At the LAK on r2SCAN geometries level, an In atom (bonded to 5 O; to 6 O without the defect; 3.49 Å from the defect) at an O vacancy holding one H (charge +1; as H on metal; the missing O was bonded to 1 In and 3 Zn; nearest metals Zn at 1.9 Å, Zn at 2.3 Å, In at 2.6 Å, Zn at 2.9 Å and Ga at 3.2 Å) in amorphous InGaZnO4 (cooled at 270 K/ps) (remark: such values missed their lab check, which had only other elements; a learned potential made the glass; includes a lasting rearrangement of the glass) shows an indium-115 quadrupolar coupling C_Q of 347 MHz. According to LAK on r2SCAN geometries, an In atom (bonded to 7 O; to 6 O without the defect; 3.81 Å from the defect) at an O vacancy (charge 0; the missing O was bonded to 3 In; nearest metals In at 1.9 Å, In at 2.0 Å, In at 2.3 Å, In at 3.5 Å and In at 3.8 Å) in amorphous indium gallium zinc oxide with an atomic ratio of In:Ga:Zn = 10:1:1 (remark: such values missed their lab check, which had only other elements; a learned potential made the glass; it may ionize in a larger cell; the sign means little, as η is near 1) has an indium-115 quadrupolar coupling C_Q of 144 MHz.